Within r2SCAN+rVV10, Zr3CoSi2 (zirconium cobalt silicide) (Pnma, No. 62) (remark: doubtful: it includes the strain energy of another functional's geometry) is found to have an energy of formation of -0.80 eV/atom.
CdZn4Se4Te (Imm2) was studied in r2SCAN meta-GGA, where its energy of formation equals -0.75 eV/atom.
Within r2SCAN meta-GGA, a neutral Sn-on-Zr antisite (SnZr) (13-fold site) in intermetallic Zr2Ni3Sn2 (R3m, No. 160) (28-atom cell, from the pure elements) is found to have a defect formation energy of 2.51 eV.
Neutral H at an interstitial site (H_i) in Ca3Sb2S4Te2 (C2/m, No. 12) (33-atom cell, from the pure elements) was studied in vdW-DF-cx (remark: doubtful: it includes the strain energy of another functional's geometry), where its defect formation energy equals 1.68 eV.